First-principles data

We ran HISS on V_O near the a-La2O3/a-SiO2 interface (site in the amorphous La2O3 film, 2.2 Å off interface 2, CN = 4 (La)) (remark: one site in one model; a nearby site is lower; a lower state of another sort isn't counted; not converged with the cell's size; a lower structure may be missing; the same calculation in HSE06 missed its lab check) and found that its trap energy E_T − E_V for the +2/+1 transition, with respect to the a-La2O3 valence band is 4.28 eV.
When V_O near the a-La2O3/a-HfO2 interface (site with 3 Hf and 1 La neighbors in amorphous HfO2, 1.2 Å away from interface 2) is calculated with TASK (remark: one site in one model; a metastable level in HSE06; the same calculation in HSE06 missed its lab check), the trap energy E_T − E_V for the +1/0 transition, with respect to the a-La2O3 valence band is 3.52 eV.